Simulation summary

| compound | space group | system | method | density of states within about 0.4 eV of the Fermi level [states/eV per atom] | spin polarisation near the Fermi level [%] | net spin moment of the cell [μB] | largest spin moment on one atom [μB] |
|---|---|---|---|---|---|---|---|
| Co₅Cu₂ | P3m1, No. 156 | platinum atom occupying a cobalt lattice site (PtCo) (site 10 of 10), 10% Pt-doped | WC | 0.809 | -43.88 | 14.14 | 1.652 |